Calculated properties

DFT-r2SCAN run on Co7Pt (space group Fmm2, no. 42) finished: maximum on-site magnetic moment = 1.99 Bohr magnetons, net magnetization = 1.69 T, absolute value of the spin polarization at EF = 66 %, energy advantage of parallel spin alignment over the best alternative arrangement = 130 meV per magnetic atom